Q: What does DFT (PBEsol) give for neutral interstitial copper in hexagonal lanthanum cobalt gallium sulfide (La₃CoGaS₇) in P6₃, #173 (24-atom cell)?
A: The calculated largest Eg near the Fermi energy is 0.275 eV and the calculated highest occupied to lowest unoccupied eigenvalue gap is 0.275 eV.

Task: estimate the DFT (PBEsol) result for triclinic RbNbI₂Cl₄ in P1̄, #2 (remark: doubtful).
Answer: reciprocal of the direction-averaged inverse hole effective mass 1.444 m0

Q: What does r2SCAN+rVV10 give for the (11-20) surface of YAgOSe in R-3m (3.9 Å film)?
A: The electron affinity (EA) is 3.78 eV.

Task: estimate the DFT (LDA) result for rock-salt SrPo(001) (16.9 Å film).
Answer: ionization potential (IP) 4.89 eV

Task: estimate the RS-DDH result for trigonal Cs₃ClBr₂ in P3̄m1, #164.
Answer: calculated largest Eg near the Fermi energy 7.423 eV and calculated highest occupied to lowest unoccupied eigenvalue gap 7.423 eV

Task: estimate the hybrid DFT (HSE06) result for a phosphorus substitutional on carbon in Ta₃AlC₂ MAX phase (1 in 16).
Answer: ΔE_sub 2.55 eV

Task: estimate the hybrid DFT (HSE06) result for a neutral Al vacancy (site 1 of 6) in Al6P3As2Sb in Cm (36-atom cell).
Answer: calculated highest occupied to lowest unoccupied eigenvalue gap 0.432 eV, total spin magnetic moment of the cell 1 μ_B and maximum site-projected spin moment 0.133 μ_B

Task: estimate the DFT (PBEsol) result for a selenium substitutional on magnesium (6-fold site) in trigonal magnesium niobium oxide (Mg₃Nb₆O₁₁) in P3̄m1, #164 (1 in 6) (remark: doubtful: the moment doesn't fit the electron count, so bands are partly filled on this k-mesh).
Answer: total spin magnetic moment of the cell 0.738 μ_B and maximum site-projected spin moment 0.035 μ_B

Q: What does DFT (PBEsol) give for Fe3Pt5Co2 in P2/m?
A: The electronic density of states near the Fermi level (within about 0.4 eV) is 0.937 states/eV per atom, the spin polarisation near the Fermi level is -45.69 % and the maximum site-projected spin moment is 2.937 μ_B.

Task: estimate the PBEsol+SOC result for a thin film exposing the (0001) face of Al (about 14 Å thick, with In for the outermost Al).
Answer: vacuum work function 3.88 eV

Task: estimate the r2SCAN+rVV10 result for neutral germanium on the tin site (site 4 of 7) in triclinic tin germanide (Sn₇Ge₉) in P1, #1 (32-atom cell, Sn-rich) (remark: doubtful: it includes the strain energy of another functional's geometry).
Answer: formation energy -0.13 eV

Task: estimate the r2SCAN+rVV10 result for a neutral vacancy on the oxygen sublattice (next to 1 P) in stillwellite-type PbBPO₅ (24-atom cell, from the pure elements).
Answer: formation energy 4.39 eV

Q: What does DFT (r2SCAN) give for a neutral vacancy on the selenium sublattice in rhombohedral yttrium indium selenide (YInSe₂) in R3̄m, #166 (28-atom cell)?
A: The average nearest-neighbor outward relaxation at the defect site is -0.409 Å and the maximum atomic displacement in the host lattice is 0.927 Å.

Task: estimate the HSE06+D3(BJ) result for a sheet of ZrSnTe4 in P2/m (2 layers) (remark: doubtful: the cells may differ in a second way, such as a distortion that only some of them made, so their differences needn't come from the stated change).
Answer: electronic density of states near the Fermi level (within about 0.2 eV) 0.193 states/eV per atom

Q: What does r2SCAN+SOC give for neutral platinum on the copper site in tetragonal Pt₂CuAl intermetallic in I4/mmm, #139 (32-atom cell)?
A: The electronic density of states near the Fermi level (within about 0.4 eV) is 0.276 states/eV per atom.

Task: estimate the BLYP result for a nickel substitutional on ruthenium (site 4 of 6) in hexagonal MoRu₅ intermetallic in P6̄m2, #187 (3.33% Ni).
Answer: electronic density of states near the Fermi level (within about 0.4 eV) 0.950 states/eV per atom

Task: estimate the r2SCAN+D3(BJ)-ATM result for a magnesium substitutional on silicon in A15 Nb₃Si (1 in 8).
Answer: ΔE_sub 2.76 eV

Task: estimate the DFT (r2SCAN) result for a rhenium substitutional on titanium (site 1 of 2) in tetragonal TiAl₃ intermetallic in I4/mmm, #139 (25% Re).
Answer: electronic density of states near the Fermi level (within about 0.4 eV) 0.433 states/eV per atom

Q: What does HISS give for the (010) surface of AgZnGaS3 in Cm (3.8 Å film)?
A: The calculated direct band gap is 3.811 eV.

Task: estimate the r2SCAN+SOC result for Mg substituting for Ti (12-fold site) in Ti6CuGa2 in P-62m (1 in 18) (remark: doubtful: it includes the strain energy of another functional's geometry).
Answer: ΔE_sub 0.41 eV

Q: What does EAM (force field) give for the (100) facet of tetragonal Au₅Ag₂Cu intermetallic in I4/mmm, #139 (4.0 Å film)?
A: The surface energy per unit area is 1.13 J m⁻².

Q: What does DFT (PBEsol) give for orthorhombic MnFeCo₂₀Ni₂ intermetallic in Amm2, #38 (remark: doubtful)?
A: The ΔHf is 0.01 eV per atom.

Task: estimate the hybrid DFT (HSE06) result for a freestanding sheet of trigonal iron gallium sulfide (Fe₂Ga₂S₅) in P3̄m1, #164 (2 layers) (remark: not the ground state; doubtful: the cells may be in different spin or electronic states, so their differences needn't come from the stated change).
Answer: electron affinity (EA) 3.37 eV

Q: What does hybrid DFT (HSE06) give for Sc3PTe in P21/m?
A: The electronic density of states near the Fermi level (within about 0.4 eV) is 0.552 states/eV per atom.

Q: What does DFT (r2SCAN) give for the (010) facet of monoclinic Ti₄Mo₃ intermetallic in Cm, #8 (4.7 Å film)?
A: The surface energy per unit area is 2.46 J m⁻².

Q: What does hybrid DFT (HSE06) give for a tungsten substitutional on molybdenum (site 3 of 4) in triclinic TaMo₃ intermetallic in P1̄, #2 (1 in 24)?
A: The electronic density of states near the Fermi level (within about 0.4 eV) is 0.381 states/eV per atom.

Task: estimate the DFT (PBEsol) result for an indium substitutional on aluminum (next to 1 As and 3 P) in monoclinic Al₃B₂P₄As in Cm, #8 (1 in 21) (remark: doubtful: it relaxed to a cell whose proportions differ from the given one's by over 8%).
Answer: ΔE_sub 0.99 eV

Q: What does DFT (r2SCAN) give for the (100) facet of tetragonal BaPt₂Al₂ intermetallic in P4/nmm, #129 (4.4 Å film)?
A: The surface energy per unit area is 0.83 J m⁻².

Task: estimate the MS-PBEl result for a zinc substitutional on germanium in orthorhombic cobalt nickel germanide (CoNi₅Ge₂) in Pbam, #55 (1 in 8) (remark: doubtful: it includes the strain energy of another functional's geometry).
Answer: ΔE_sub 0.77 eV

Q: What does hybrid DFT (HSE06) give for a neutral vacancy on the lead sublattice (next to 5 S) in monoclinic Pb₆S₄SeTe in Cm, #8 (36-atom cell)?
A: The calculated largest Eg near the Fermi energy is 1.215 eV and the calculated highest occupied to lowest unoccupied eigenvalue gap is 0.000 eV.

Q: What does HSE06+D3(BJ) give for a freestanding sheet of trigonal silver rhodium bromide (Ag₂RhBr₆) in P3̄1m, #162 (2 layers)?
A: The electronic density of states near the Fermi level (within about 0.2 eV) is 0.935 states/eV per atom.

Q: What does DFT (PBEsol) give for orthorhombic Co₈Fe₃Ru₃Ni₂ intermetallic in Fmm2, #42?
A: The calculated density is 10.11 g/cm³, the mean nearest-neighbour distance is 2.463 Å, the unit-cell edge length a is 7.039 Å, the length of lattice vector b is 7.041 Å, the unit-cell parameter c is 14.04 Å and the average bond length from Fe to its 12 closest atoms is 2.482 Å.